Simulation summary

We ran PET-OMat-S (machine-learned potential) on Ga5PAsSb3 (R3m) and found that its bulk modulus is 51 GPa. We ran vdW-DF on La$_2$AgMg (No. 38) (remark: doubtful: it relaxed to a cell whose proportions differ from the given one's by over 8%) and found that its bulk modulus is 34 GPa. We ran DFT-PBEsol on YAlCO (R-3m) and found that its bulk modulus is 162 GPa. When LiFeZr2O6 (R3) is calculated with MACE-MPA-0 (machine-learned potential), the bulk modulus is 128 GPa. We ran BEEF-vdW on Ir$_2$PtNiAl$_2$ (No. 99) and found that its bulk modulus is 210 GPa. We ran DFT-PBEsol on Sc4TiN4 (I4/m) and found that its bulk modulus is 179 GPa. When CaPb$_2$MoO$_6$ (No. 12) is calculated with PET-OMat-S (machine-learned potential), the bulk modulus is 97 GPa. When B2 ZrRu is calculated with DFT-PBEsol, the bulk modulus is 199 GPa. We ran DFT-PBEsol on Ti2HfCN2 (Imm2) and found that its bulk modulus is 275 GPa. When Ba$_3$CaAu (No. 221) is calculated with MACE-MPA-0 (machine-learned potential), the bulk modulus is 14 GPa. When Al2BN2P (Imm2) is calculated with DFT-PBEsol, the bulk modulus is 181 GPa. We ran MACE-MPA-0 (machine-learned potential) on Zr$_3$IrRh$_2$Zn$_3$ (No. 189) and found that its bulk modulus is 128 GPa. When Mo$_7$Ge (No. 200) is calculated with DFT-PBEsol, the bulk modulus is 260 GPa. When ZrAu5Sb (P4/mmm) is calculated with DFT-PBEsol, the bulk modulus is 121 GPa. We ran PET-OMat-S (machine-learned potential) on Ba2Ir2CuRhB4 (C222) and found that its bulk modulus is 90 GPa. We ran PET-OMat-S (machine-learned potential) on Ti$_4$TaNbMo$_6$ (No. 8) and found that its bulk modulus is 183 GPa. When MgNb2O6 (C2/m) is calculated with MACE-MPA-0 (machine-learned potential), the bulk modulus is 101 GPa. We ran DFT-HSE06 on SrZrCu$_2$Zn$_2$ (No. 164) and found that its bulk modulus is 60 GPa. We ran PET-OMat-S (machine-learned potential) on Zn$_6$S$_5$Te (No. 156) and found that its bulk modulus is 59 GPa. We ran DFT (LDA) on Ga$_2$Al$_2$As$_3$Bi (No. 35) and found that its bulk modulus is 66 GPa. When BaCa$_2$O$_3$ (No. 71) is calculated with rigid-ion Morse (force field), the bulk modulus is 76 GPa. When Cs$_3$SbS$_3$ (No. 160) is calculated with PET-MAD-S 1.6+D3(BJ) (machine-learned potential), the bulk modulus is 15 GPa. We ran PET-MAD-S 1.6+D3(BJ) (machine-learned potential) on NaYPoTe (No. 166) and found that its bulk modulus is 32 GPa. We ran DFT-r2SCAN on BaAg$_2$S$_2$ (No. 139) and found that its bulk modulus is 59 GPa.